Simulation summary

1. Al2 As1 Au5 Sr1 (P1): r2SCAN meta-GGA density 11.27 g/cm³, energy above competing phases 62 meV/atom, cohesive energy 3.73 eV/atom, states at Fermi level 0.23 per eV per atom
2. Ir1 Sb1 Te4 (P21): r2SCAN+rVV10 volume 30 Å³ per atom
3. NiGe35Si4 (I-4), double counting: fixed, bands: pbesol, kelvin: 600: PBEsol+DMFT at 600 K with a fixed double counting, paramagnetic paramagnet's gap by DMFT 0.0 eV, mass enhancement by DMFT 1.04, electronic heat capacity coefficient γ by DMFT, per formula unit 21.1 mJ/(mol K²), paramagnet's largest lasting local moment along one axis by DMFT 0.09 μB, largest instantaneous local moment along one axis by DMFT 0.98 μB
4. Zr2AlSb2 (P-4c2): r2SCAN+rVV10 largest atomic moment 0.33 μB, magnetisation 0.11 T, size of the spin polarisation at Fermi level 12 %, lead of parallel spins over the best other order 8.3 meV per magnetic atom